BEEF-vdW run on orthorhombic vanadium oxydifluoride in Imm2, isolated sheet, 3 monolayers finished: largest spin moment on one atom = 1.043 μB